According to HSE06@PBE, WMoS3Se (Cm) has a calculated bandgap energy of 1.23 eV.

At the r2SCAN level, Zn$_7$S$_6$Se (Imm2) ((001)-plane biaxial strain: -0.5%) shows an electron effective mass m* of 0.18 m_e.